According to hybrid DFT (HSE06), AuP2Sn4 (space group C2/m) has a density of states within about 0.2 eV of the Fermi level of 0.254 states/eV per atom.

At the DFT (PBEsol) level, CaCl6Cr (space group R-3) shows a density of states within about 0.2 eV of the Fermi level of 0.606 states/eV per atom, a spin polarisation near the Fermi level of 99.98 %, a shear modulus (Hill average) of 12.55 GPa, a Young's modulus (Hill average) of 32.28 GPa, an elastic constant C11 of 40.88 GPa and an elastic constant C12 of 12.88 GPa.

According to rVV10, CCr3HfN3 (space group P4/mmm) has a density of states within about 0.2 eV of the Fermi level of 0.434 states/eV per atom, a spin polarisation near the Fermi level of 45.63 % and a largest spin moment on one atom of 2.526 μB.

According to DFT (PBEsol), PoTi (space group P63/mmc) (remark: doubtful: the average over energy may be far from the value at the Fermi level itself, and can even change the other way) has a density of states within about 0.2 eV of the Fermi level of 0.860 states/eV per atom.

At the DFT (PBEsol) level, Ta6PtAl (space group Pm-3) (on the lattice of V6PtAl) shows a density of states within about 0.2 eV of the Fermi level of 1.066 states/eV per atom, a shear modulus (Hill average) of 172.6 GPa, a Young's modulus (Hill average) of 466.0 GPa, an elastic constant C11 of 892.4 GPa, an elastic constant C12 of 330.8 GPa and an elastic constant C44 of 123.2 GPa.

According to mBEEF, GeMoV2 (space group Ama2) has a density of states within about 0.2 eV of the Fermi level of 0.591 states/eV per atom.

According to DFT (r2SCAN), Ge2Zr (space group P4/nmm) has a density of states within about 0.2 eV of the Fermi level of 0.776 states/eV per atom and an energy relative to the P6222 structure of 130.2 meV/atom.

At the LDA+SOC level, Ti2S3Te (space group P3m1) (at 6 GPa) shows a density of states within about 0.2 eV of the Fermi level of 0.386 states/eV per atom.

According to SOGGA, NaPtTl2F6 (space group I4/mmm) has a density of states within about 0.2 eV of the Fermi level of 0.491 states/eV per atom.

According to hybrid DFT (HSE06), HfSe3TaTe (space group P3m1) has a density of states within about 0.2 eV of the Fermi level of 0.396 states/eV per atom.

According to DFT (r2SCAN), Pt7V (space group Fm-3m) has a density of states within about 0.2 eV of the Fermi level of 1.278 states/eV per atom, a spin polarisation near the Fermi level of 28.88 %, a shear modulus (Hill average) of 76.70 GPa, a Young's modulus (Hill average) of 209.3 GPa, an elastic constant C11 of 334.9 GPa and an elastic constant C12 of 217.7 GPa.

According to hybrid DFT (HSE06), Ge2Hf3Ni3Si (space group P-62m) (+3.6% biaxial strain in the (10-10) plane) has a density of states within about 0.2 eV of the Fermi level of 0.236 states/eV per atom.